{"compound": "K2CuBr3", "space_group": "#62", "system": "neutral K vacancy (7-fold site), 48-site supercell, all Δμ = 0 relative to the elemental phases", "method": "r²SCAN", "formation enthalpy [eV]": 3.49}
{"compound": "Mg2Co3Ga", "space_group": "#166", "system": "neutral Co vacancy, 24-site supercell, all Δμ = 0 relative to the elemental phases", "method": "HSE06", "remark": "doubtful: it includes the strain energy of another functional's geometry", "formation enthalpy [eV]": 1.55}
{"compound": "YZrMo4", "space_group": "F-43m", "system": "neutral Mo vacancy, 24-atom cell, from the pure elements", "method": "LDA", "remark": "doubtful: it includes the strain energy of another functional's geometry", "formation enthalpy [eV]": 3.35}
{"compound": "Mg2Ir5ZnB2", "space_group": "#127", "system": "neutral antisite B on the Mg sublattice, 40-site supercell, all Δμ = 0 relative to the elemental phases", "method": "PBEsol", "remark": "doubtful", "formation enthalpy [eV]": 3.11}
{"compound": "YRuIn3", "space_group": "#221", "system": "neutral In self-interstitial, 30-site supercell, all Δμ = 0 relative to the elemental phases", "method": "PET-OMat-S (machine-learned potential)", "formation enthalpy [eV]": 2.93}
{"compound": "Sc8SnSb5", "space_group": "#82", "system": "neutral antisite Sn on the Sb sublattice (site 2 of 2), 28-site supercell, all Δμ = 0 relative to the elemental phases", "method": "PBEsol", "formation enthalpy [eV]": 0.57}
{"compound": "MnPtCu2", "space_group": "#123", "system": "neutral antisite Mn on the Pt sublattice, 32-site supercell, all Δμ = 0 relative to the elemental phases", "method": "LDA", "formation enthalpy [eV]": 1.87}
{"compound": "Cs3GeF7", "space_group": "P4/mbm", "system": "neutral Cs vacancy (6-fold site), 44-atom cell, from the pure elements", "method": "r²SCAN", "formation enthalpy [eV]": 6.38}
{"compound": "ReSeTe", "system": "neutral antisite Te on the Se sublattice (site 2 of 2) in a sheet, 36-site supercell, all Δμ = 0 relative to the elemental phases", "method": "r2SCAN+D3(BJ)", "remark": "doubtful: it includes the strain energy of another functional's geometry", "formation enthalpy [eV]": 0.56}
{"compound": "Ca3Pd2Ag", "space_group": "#123", "system": "neutral Ca vacancy (13-fold site), 24-site supercell, all Δμ = 0 relative to the elemental phases", "method": "r²SCAN", "formation enthalpy [eV]": 2.02}
{"compound": "Cd4HgSeTe4", "space_group": "#8", "system": "neutral Cd vacancy (next to 1 Se and 3 Te), 30-site supercell, all Δμ = 0 relative to the elemental phases", "method": "LDA", "remark": "doubtful: it includes the strain energy of another functional's geometry", "formation enthalpy [eV]": 2.67}
{"compound": "Hf5ZrN6", "space_group": "#8", "system": "neutral N vacancy (site 4 of 6), 36-site supercell, all Δμ = 0 relative to the elemental phases", "method": "HSE06", "remark": "doubtful: it includes the strain energy of another functional's geometry", "formation enthalpy [eV]": 3.50}
{"compound": "RbScIn2Cl6", "space_group": "R3", "system": "neutral Cl interstitial, 30-atom cell, from the pure elements", "method": "r²SCAN", "remark": "doubtful: it includes the strain energy of another functional's geometry", "formation enthalpy [eV]": -0.62}
{"compound": "Sr2Rh3Sn", "space_group": "R-3m", "system": "neutral Rh vacancy, 24-atom cell, from the pure elements", "method": "SG4", "remark": "doubtful: it includes the strain energy of another functional's geometry", "formation enthalpy [eV]": 1.01}
{"compound": "Ga3Al4As7", "space_group": "#8", "system": "neutral Al vacancy (site 1 of 4), 28-site supercell, all Δμ = 0 relative to the elemental phases", "method": "SCAN+rVV10", "remark": "doubtful: it includes the strain energy of another functional's geometry", "formation enthalpy [eV]": 4.29}
{"compound": "Ni4Cu3Al", "space_group": "#25", "system": "neutral antisite Ni on the Cu sublattice (site 2 of 3), 32-site supercell, all Δμ = 0 relative to the elemental phases", "method": "HSE06", "remark": "doubtful: it includes the strain energy of another functional's geometry", "formation enthalpy [eV]": -0.22}